DFT results

Formula  Space group  Functional  Shear modulus [GPa]  Young's modulus [GPa]  Poisson ratio  Density [g/cm³]  Hydrostatic bulk modulus [GPa]  Universal anisotropy index
tetragonal Sc$_{4}$FePd$_{3}$  P4/mmm  DFT-r2SCAN  30.1  81.9  0.36  6.59  99.2  0.54